Simulation summary

LAK on r2SCAN geometries gives a Zn atom (bonded to 4 O; 2.91 Å from the defect) at an O vacancy (charge +2; the missing O was bonded to 2 Ga and 1 Zn; nearest metals Zn at 1.8 Å, Ga at 2.2 Å, Ga at 2.3 Å, Zn at 2.9 Å and Zn at 3.4 Å) in InGaZnO₄ in the amorphous phase (remark: such values missed their lab check; a learned potential made the glass) a quadrupole coupling C_Q of ⁶⁷Zn of -20.4 MHz.
r2SCAN+rVV10 gives interfacial F in the Ir(111)/two-layer graphene coincidence supercell (one solute per 0.83 nm² of interface, 13:16 surface-cell match, rotation angle 13.9°, graphene under -0.5% and -0.5% in-plane strain) (remark: not checked against measurements; an idealized interface, with no sites tried inside the graphene) a segregation energy from a substitutional site in bulk Ir (negative if bound) (most stable site) of -3.65 eV.
ωB97M-V/C-PCM//B3LYP-D4 predicts that the aqueous cleavage of the Si-N bond of Si(OH)2-NH in the ring Si(OH)2NH(SiH2NH)3 (a cluster model of silicon nitride) by H3PO4 (3 further explicit waters, etchant at 1 mol/L, associative path) (remark: this method missed its lab check; ωB97M-V's Si-N barriers are far below those from measured etch rates) has a Gibbs energy barrier at 25 °C (largest rise from the reactants or any minimum reached first) of 37.7 kJ/mol and a log10 of the Eyring rate per bond in s⁻¹ (25 °C, 1 mol/L of etchant) of 6.2.
scalar-relativistic r2SCAN predicts that an isolated H⁰–Re⁰ atom pair (spin treatment: unrestricted, state: lowest found) has an expectation value of S² (0.3 Å apart) of 6.02, an expectation value of S² (0.35 Å apart) of 6.02, an expectation value of S² (0.4 Å apart) of 6.02, an expectation value of S² (0.45 Å apart) of 6.02, an expectation value of S² (0.5 Å apart) of 6.02 and an expectation value of S² (0.6 Å apart) of 6.03.
harmonic transition-state theory on optB88-vdW//rev-vdW-DF2 gives the dissociation of adsorbed SiF₂CH₃ into adsorbed CH₃ and SiF₂ on the Si-terminated (112) surface of tetragonal WSi₂ (remark: the same calculation in rev-vdW-DF2 missed its lab check on barriers; only an estimate, as no saddle converged) a log10 of the forward rate constant in s⁻¹ (200 °C) of 1.0, a log10 of the forward rate constant in s⁻¹ (300 °C) of 2.9, a log10 of the forward rate constant in s⁻¹ (400 °C) of 4.2 and a log10 of the backward rate constant in s⁻¹ (300 °C, per site at unit coverages) of 2.4.
transition-state theory on r2SCAN+rVV10 gives 3-hexyne adsorbed on amorphous TiO2 with 4.1 OH per nm² (1.46 nm² cell) (remark: not checked against measurements; one patch of a glass that a learned potential made) a Arrhenius activation energy of molecular desorption (250 °C) of 0.83 eV, a log10 of the prefactor of molecular desorption in s⁻¹ (250 °C) of 17.0, a log10 of the rate constant of molecular desorption in s⁻¹ (150 °C) of 7.1, a log10 of the rate constant of molecular desorption in s⁻¹ (250 °C) of 9.0, a log10 of the rate constant of molecular desorption in s⁻¹ (350 °C) of 10.3 and a log10 of the rate constant of molecular desorption in s⁻¹ (450 °C) of 11.2.
r2SCAN on r2SCAN+rVV10 geometries gives reacted AlMe2(OiPr) (split into C4H10AlFO (with F from the slab, on F) and CH3 (on Si)) on β-Si3N4(0001) with 6.0 F and 6.0 NH per nm² (coverage = 0.67/nm2) (remark: other products may be lower) a shift of the vacuum level by the adsorbate (relative to the adsorbate-free surface) of -0.03 eV.
r2SCAN+rVV10 on r2SCAN geometries gives mode I cleavage on (100) in PbTe (#225) (cleavage across an interplanar gap of 3.27 Å, exposing Pb and Te atoms on each side) (remark: not checked against measurements) a relaxed work of separation (both faces together, in the 1×1 cell) of 0.681 J/m², a rigid work of separation (both faces together, unrelaxed) of 0.792 J/m² and a peak traction (in rigid separation, estimated at r2SCAN's peak opening) of 4.71 GPa.
PBE0-D3(BJ)//ωB97X-D3(BJ) gives the gas-phase dissociative ionization e⁻ + Bi(SiH3) → Bi⁺ + SiH3 + 2 e⁻ (remark: not checked against measurements; an atom's spin-orbit lowering may be too small) a thermochemical threshold energy at 0 K of 9.40 eV.
r²SCAN predicts that the Σ9 (771)/(-5-57)[1-10] asymmetric tilt grain boundary in diamond-cubic Si (remark: from thin grains and few k-points, so it can be tenths of an eV off; the two grains' band edges are offset, which narrows the gap; a lower structure may exist; may depend on the cell's size) has a computed band gap of 0.86 eV.
r²SCAN predicts that a Zn atom (neighbours O at 1.96, 1.97, 1.99 and 2.03 Å; nearest metal Zn at 2.63 Å; 2.59 Å from the defect) at interstitial H (charge +1; as a hydroxyl; nearest metals Zn at 2.4 Å, Zn at 2.6 Å, Zn at 2.6 Å, Zn at 2.6 Å and Zn at 2.7 Å) in a-Ga-Zn-O (cation ratio Ga:Zn = 1:5) (remark: not checked against measurements; a learned potential made the glass; without the cell's charged background, about 0.2 eV higher per unit of positive charge; with the core hole its sign may differ) has an initial-state Zn 1s binding-energy shift (relative to its element's mean in the defect-free film) of -0.10 eV and an initial-state Zn 1s binding-energy shift (relative to the same atom without the defect) of 0.39 eV.
ωB97M-V without VV10//ωB97X-D3(BJ) predicts that gaseous RuMe(CO) (name: carbonyl(methyl)ruthenium) has a dipole moment of 3.52 D.